DFT results

PBE0-D3(BJ) gives the gas-phase reaction PMeCl2 → PCl2 + Me a R(P-C_LG) in the reactant, LG = leaving group of 1.824 Å, a sum of Wiberg-Mayer bond orders to the leaving ligand of 0.99, a reciprocal of the compliance constant of the bond that breaks of 291 N/m, a Bader fragment charge of the leaving ligand before dissociation of -0.45 e and a non-ZPE-corrected dissociation energy to fragments in their unrelaxed geometries of 332 kJ/mol.